DFT results

Within DFT (PBE), monoclinic Zn5MnSe2Te4 (space group Cm) is found to have a hole eff. mass (directional harmonic avg.) of 0.232 mₑ and a maximum site-projected spin moment of 4.221 Bohr magnetons.